Simulation summary

Sn (elemental tin) (I4_1/amd), A5-type structure, uniaxial tensile stress along [110], all other stress components zero
functional: DFT (r2SCAN)
E_strain at tensile strain ε = 15%: 92.6 meV atom⁻¹

TiB2 (titanium diboride) (P6/mmm), Zr-for-Ti substitution (Zr(Ti)), chemical-potential range limited by precipitation of the pure elements or by vacancies forming spontaneously, without other compounds as competing phases
functional: PBEsol on r²SCAN geometries
remark: not checked against measurements; may not be converged with the cell's size
heat of solution of bulk zirconium at the Ti-rich limit: 0.71 eV
heat of solution of bulk zirconium at the B-rich limit: -2.68 eV

SiHCl2 adsorbed on Ru/Si-terminated CsCl-type RuSi(110) precovered with 6.2 CO per nm², supercell area of 0.97 nm²
functional: rev-vdW-DF2
shortest Si–Ru bond length between adsorbate and surface: 2.35 Å
shortest H–Ru bond length between adsorbate and surface: 1.76 Å
intra-adsorbate Cl–Si bond length: 2.08 Å
intra-adsorbate Si–H bond length: 1.68 Å

In on the P sublattice near the interface of an In0.5Ga0.5As film pseudomorphic to InP(001), distance from interface 1 into InP = 8.1 Å, 4 bonds to In
functional: TASK
remark: one site in one model; not converged with the cell's size; the same calculation in HSE06 missed its lab check
U_eff (q = +1): 0.53 eV

α-PbO2-type TiO2 with 1 Lu and 1 Ta both substituting for Ti per 16 formula units, most stable of the configurations tested, unstressed, P1 space group
functional: r²SCAN+rVV10
remark: not checked against measurements; the α-PbO2-type cell's phonons weren't tested
avg. bond distance for Ti: 1.940 Å
effective coordination number (ECN) of titanium: 5.5
avg. bond distance for Ta: 1.977 Å
effective coordination number (ECN) of tantalum: 5.7
avg. bond distance for Lu: 2.145 Å
effective coordination number (ECN) of lutetium: 5.8

Na2Si2O5 glass, one H2O molecule
functional: r²SCAN on r²SCAN+rVV10 geometries
remark: not checked against measurements; a learned potential made the glass; for the intact gas, which may also react with the glass
median over 5 cells of the minimum solution energy (relative to the free gas, negative if bound): -1.14 eV

amorphous HfO2 on amorphous SiO2, added O atom (bonded to 1 Si at 1.62 Å and 1 Hf at 1.97 Å with an angle of 149°; 0.7 Å into the amorphous SiO2 from the interface) at interstitial O (charge 0; 0.7 Å into the amorphous SiO2 from the interface) in a stack
functional: PBEsol ΔSCF on HSE06 geometries
remark: atoms' shifts narrowly missed their lab check; one small model of the interface; includes a wider rearrangement of the stack; atoms move off their sites; includes this model's interface dipole
ΔEB(O 1s) referenced to the average line position inside the a-HfO2 layer without the defect: 0.55 eV
initial-state part of ΔEB(O 1s) w.r.t. the mean EB of interior sites in amorphous HfO2 with the defect absent: -0.07 eV
final-state relaxation component of the oxygen 1s photoemission shift from the average line inside the amorphous HfO2 before the defect is introduced: 0.62 eV

ZrSi2 (zirconium disilicide) (Cmcm), unsupported nanowire of diameter 0.59 nm with its axis along [001], made, 6-atom Zr2Si4 repeat unit
functional: PBEsol on rescaled r²SCAN geometries
highest atom-resolved magnetic moment: 0.27 Bohr magnetons
minimum local magnetic moment (negative if antiparallel to the largest): 0.01 Bohr magnetons
summed site magnetic moments Σm_i per 6-atom cell: 0.58 Bohr magnetons

reaction MoCp(CO)2(NO)* → Mo(cyclo[CCHCHCHCH])(CO)2(NO)* + H* on Mo(321) precovered with 1.8 (Cp) per nm², supercell area of 1.67 nm²
functional: harmonic transition-state theory on optB88-vdW//rev-vdW-DF2
remark: the same calculation in rev-vdW-DF2 missed its lab check on clean surfaces' barriers; may be too fast, as any rise to the separated fragments isn't counted
log10(reaction probability per collision from the gas) at 300 °C, site blocking by the layer ignored: 0.0

pristine (10-10) facet of Ru, ordered monolayer of the amine C4H11N (R-NH2 → RNH2*, R = butyl), molecular coverage 4.36 nm⁻², 1 per periodic cell
functional: BEEF-vdW on rev-vdW-DF2 geometries
remark: not checked against measurements
energy change per molecule on reaction of the gas with the uncoated surface (negative if energy is released): -1.01 eV
work function of the bare surface: 4.96 eV

SiHI2 adsorbed on I-precovered (5.9 nm⁻²) Si-terminated Mo3Si(110), supercell area of 1.35 nm²
functional: optB88-vdW//rev-vdW-DF2
remark: the same calculation in rev-vdW-DF2 missed its lab check on clean surfaces; the layer rearranges into a higher form than its reference, and a lower one may exist
energy of formation from HI(g), SiH4(g) and H2(g): -1.02 eV

nitrogen dangling bond with two Si neighbours and one Ga neighbour plus an added H atom, near the interface of Si3N4 grown on the polar faces of Al0.25Ga0.75N, a-Si3N4, 1.4 Å from interface 1 on metal-polar Al0.25Ga0.75N(0001)
functional: hybrid DFT (HSE06)
remark: one site in one model; the defect moves or rebonds away from this site
net spin magnetic moment in charge state +2: 0.00 Bohr magnetons

c-elemental silicon, Au–H complex (Au(Si)–H(i)), lowest-energy structure taken separately for each charge
functional: hybrid DFT (HSE06)
relaxation volume at charge -1, Fermi level at the top of the valence band: 5.0 Å^3
relaxation volume for q = -1, EF at the CBM: 7.8 Å^3
min. slope of formation energy vs. (001) biaxial tensile strain across orientational variants of the defect, q = -1, EF = VBM: -65 meV/%
biaxial strain coefficient of the defect formation energy ((001) plane, tensile positive), highest value over all orientations, charge state -1, Fermi energy at the valence-band edge: -25 meV/%
strain derivative of the defect formation energy for uniaxial stress along [110] (tensile strain positive), charge state -1, EF at the VBM, minimum over defect orientations: -79 meV/%
strain coefficient of the formation energy (tension positive) for uniaxial loading along [110] with free lateral relaxation, most positive over orientations, charge -1, Fermi level at EV: 19 meV/%

β-Si3N4(0001) terminated with 6.0 NH2 and 6.0 NH groups per nm², reaction N-H* + AlMe2Cl → N-AlMe2* + HCl (first ligand exchange), cell area 1.50 nm²
functional: HSE06-D3(BJ)//r²SCAN+rVV10 with a ωB97M-V cluster correction
remark: r2SCAN+rVV10 missed its lab check on barriers; the saddle may be that of another motion
Ea (from the adsorbed state): 1.83 eV
energy of the transition state with respect to the infinitely separated reactants: -0.03 eV
backward barrier from an intermediate: 0.26 eV
overall barrier for reaction and desorption, taken as the largest uphill energy difference from any earlier to any later state: 2.05 eV

hydroxyl-covered (0001) face of alpha-Al2O3 with 15.3 bridged OH groups/nm², band of the bend of OH bonded to two Al (the 2nd highest in wavenumber of 3 such; one mode per cell) at the reacting site before the step O-H* + HfBr4 → O-HfBr3* + HBr, 1.4 nm² surface cell
functional: DFT-PBEsol
remark: such values missed their lab check in r2SCAN+rVV10; less sure, as it couples to atoms that were held
ω_harm: 782 cm^-1

a-In-Ga-O (cation ratio In:Ga = 2:1), O atom (bonded to 3 In and 1 Ga; 3.26 Å from the defect) at interstitial H (charge +1; as a hydroxyl; nearest metals In at 2.3 Å, In at 2.6 Å, In at 2.7 Å, In at 2.7 Å and Ga at 3.0 Å)
functional: LAK on r²SCAN geometries
remark: such values missed their lab check; a learned potential made the glass
¹⁷O C_Q: -3.67 MHz

substrate-free HfO2 film 8 cation layers thick, cut parallel to the (210) plane of the antipolar Pbca crystal, indexed in a 10.0 × 5.2 × 5.0 Å basis, double-sided H2O adsorption, 6 per side per 73 Å² cell
functional: r²SCAN+rVV10
remark: not checked against measurements
longitudinal surface stress along the 5.04 Å edge of the surface cell (negative if compressive): -0.47 N/m
surface stress σs perpendicular to the 5.04 Å cell vector (negative if compressive): -0.05 N/m
abs. shear surface stress (along the 5.04 Å cell axis): 0.00 N/m

aqueous cleavage of the Si-O bond of SiH2(SiH3)-OH (a cluster model of silicon) by F⁻, 3 additional explicit water molecules, 1 M etchant, associative mechanism
functional: ωB97M-V/C-PCM//B3LYP-D4
remark: this method missed its lab check
Gibbs free energy of the first transition state (Si-F bond formation) relative to the separated reactants at 25 °C: 42.0 kJ/mol
product-complex free energy at 25 °C, referenced to the free reactants: 93.4 kJ/mol

a-In-Zn-O (cation ratio In:Zn = 1:2), Zn atom (bonded to 4 O and 1 H; to 5 O without the defect; 1.91 Å from the defect) at an O vacancy holding two H (charge +2; as one H on metal and a hydroxyl; the missing O was bonded to 2 In and 2 Zn; nearest metals In at 2.1 Å, Zn at 2.1 Å, Zn at 2.4 Å, In at 2.8 Å and Zn at 3.0 Å)
functional: LAK on r²SCAN geometries
remark: such values missed their lab check; a learned potential made the glass
QCC C_Q for Zn-67: 9.1 MHz

bare Au(111), ordered monolayer of the carboxylic acid C13H23F3O2 (R-COOH → RCOO* + ½ H2, R = 12,12,12-trifluorododecyl)
functional: rev-vdW-DF2
remark: not checked against measurements; without the herringbone reconstruction; a small difference, which magnifies errors
ΔE per added molecule (3.43 → 3.92 molecules/nm², ΔE < 0 favorable): -0.4 eV
ΔE per added molecule (3.92 → 4.58 molecules/nm², ΔE < 0 favorable): -1.1 eV

4H-carborundum (P6_3mc), As at an interstitial site (As(i)), 4H, q = +5
functional: DFT (r2SCAN)
smallest eigenvalue of the on-site force-constant matrix of As: 28.1 eV/Å²
intermediate principal value of the onsite force-constant tensor Φii of the arsenic atom: 28.8 eV/Å²
on-site force constant of As along the stiffest direction: 30.4 eV/Å²

wurtzite aluminium nitride (P6_3mc), C–Sc complex (C(N)–Sc(Al)), charge 0, spin 1/2, about C3v symmetry, nucleus: Al with 4 N at 1.90 to 1.91 Å, 2.84 Å from the atom with the most spin
functional: DD-PBE0 on HSE06 geometries
²⁷Al quadrupolar coupling constant: 2.77 MHz
spin density integrated over the atom's Voronoi cell: 0.002 electrons

amorphous In2O3 with one added Ti atom, q = +4, midgap Fermi level, mean over the most stable site in each supercell
functional: PBEsol on r²SCAN geometries
remark: not checked against measurements; a learned potential made the glass
solution energy relative to bulk Ti: -9.63 eV
dissolution energy with respect to a free Ti atom: -15.45 eV

gaseous Ru(NMe2)3, name: tris(dimethylamido)ruthenium
functional: G0W0@ωB97X-D3(BJ)//ωB97X-D3(BJ)
remark: not checked against measurements
BE of occupied level 7 (levels counted from the highest, degeneracies grouped): 11.9 eV
BE of occupied level 8 (levels counted from the highest, degeneracies grouped): 12.0 eV
BE of occupied level 9 (levels counted from the highest, degeneracies grouped): 12.8 eV
BE of occupied level 10 (levels counted from the highest, degeneracies grouped): 13.5 eV
BE of occupied level 11 (levels counted from the highest, degeneracies grouped): 14.8 eV
BE of occupied level 12 (levels counted from the highest, degeneracies grouped): 15.1 eV

Pb-alloyed RP Sr5Ti4O13 (1 Sr → Pb per 2 f.u.), P1, zero stress
functional: r²SCAN+rVV10
remark: not checked against measurements
effective coordination number (ECN) of lead: 7.1
largest deviation of Pb from its ideal lattice site: 0.19 Å
avg. bond distance for Ti: 1.951 Å
shortest bond distance involving titanium: 1.873 Å
effective coordination number (ECN) of titanium: 6
largest deviation of Ti from its ideal lattice site: 0.05 Å

NbCl4···GeH3Cl product complex formed by gas-phase abstraction from NbCl5 by GeH3, total electron spin 1/2
functional: PBE0-D3(BJ)//ωB97X-D3(BJ)
remark: not checked against measurements
enthalpy at 298 K with respect to the infinitely separated reactants: -150.1 kJ/mol

NH-terminated TiN(111), with NH occupying all the next-layer N sites, band of the bend of NH bonded to three Ti (the 3rd highest in wavenumber of 3 such; 11 modes per cell), 0.9 nm² surface cell
functional: DFT-PBEsol
remark: such values missed their lab check in r2SCAN+rVV10; an idealized termination
harmonic freq. (intensity-weighted avg.): 487 cm^-1

a-InGaZnO (In:Ga:Zn = 4:1:1), In atom (bonded to 6 O; 3.98 Å from the defect) at an O vacancy (charge +2; the missing O was bonded to 4 In; nearest metals In at 2.2 Å, In at 2.5 Å, In at 2.5 Å, In at 2.6 Å and In at 3.1 Å)
functional: LAK on r²SCAN geometries
remark: such values missed their lab check, which had only other elements; a learned potential made the glass
quadrupole coupling constant C_Q of ¹¹⁵In: -288 MHz

a-In-Zn-O (cation ratio In:Zn = 2:1), O atom (bonded to 4 In at 2.08 to 2.28 Å), quenched sample no. 3, free of defects
functional: HSE06 on r²SCAN geometries
remark: such values missed their lab check; a learned potential made the glass
¹⁷O C_Q: -1.67 MHz

substitutional N on the C site with added H near the SiO2/4H-SiC{0001} interface, distance from interface 1 3.9 Å, within 4H-SiC, (0001) Si-face in contact with SiO2
functional: DFT (r2SCAN)
remark: one site in one model; the passivant doesn't stay bonded at the defect; its depth differs with its charge; not checked against measurements
energy gained on binding a free H atom with the Fermi level at the top of the 4H-SiC valence band: 1.03 eV

hexagonal La2O3 (P-3m1), Si on La's site next to interstitial O, charge 0, spin 1/2, about C1 symmetry, nucleus: O with 4 La at 2.31 to 2.54 Å, part of the defect, 5.75 Å from the atom with the most spin
functional: hybrid DFT (HSE06)
remark: this charge is never the stable one
principal component of A(¹⁷O) with the smallest absolute value: 0.05 MHz
¹⁷O A-tensor eigenvalue of intermediate magnitude: 0.08 MHz
largest-magnitude principal value of the ¹⁷O hyperfine tensor: -0.14 MHz
core correction A1c to the ¹⁷O Fermi-contact hyperfine coupling: 0.01 MHz

Mo3Al (Pm-3n), La on Al's site
functional: PBEsol on r²SCAN geometries
remark: not checked against measurements
heat of solution of lanthanum (references: bulk La and bulk Al): 5.18 eV